First-principles data

At the PBEsol (partly with r2SCAN force constants) + T-matrix and Boltzmann transport level, Y substituting for In in ZB InAs (neutral, 1e20 defects/cm³) (remark: the same calculation in r2SCAN missed its lab check; the host's gap nearly or wholly closes in this functional) shows an average mass-only phonon-defect scattering rate at 0.5 THz of 0.0040 ns⁻¹, an average mass-only phonon-defect scattering rate at 1 THz of 0.12 ns⁻¹, an average mass-only phonon-defect scattering rate at 1.5 THz of 2.9 ns⁻¹ and an average mass-only phonon-defect scattering rate at 2 THz of 3.8 ns⁻¹.
At the r2SCAN level, interstitial H at the Σ3 (111)[1-10] symmetric tilt grain boundary in bcc Mo (one H atom per 0.17 nm² of boundary, pulled along its normal at 0 K with the lateral lattice held, 30-site bicrystal 4.5 Å across at its narrowest with boundaries 14 Å apart) (remark: not checked against measurements; usually a few % past an instability) shows a theoretical strength σ_th (maximum normal stress in tension) of 32.8 GPa.
At the r2SCAN+rVV10//rev-vdW-DF2 level, Si-terminated hexagonal MoSi2(10-11) with adsorbed MoOBr (remark: the same calculation in rev-vdW-DF2 missed its lab check on binding energies) shows a Gibbs free energy change on adsorption (harmonic) at 200 °C and 10 Pa of -3.89 eV, a Gibbs free energy change on adsorption (harmonic) at 300 °C and 10 Pa of -3.58 eV and a Gibbs free energy change on adsorption (harmonic) at 400 °C and 10 Pa of -3.28 eV.
At the CCSD(T) with measured sublimation enthalpies and rev-vdW-DF2's formation energy of the solid level, the reaction 3 Mo(CO)6(g) + SiH4(g) → Mo3Si(s) + 18 CO(g) + 2 H2(g) shows a reaction enthalpy at 298 K of 6.19 eV.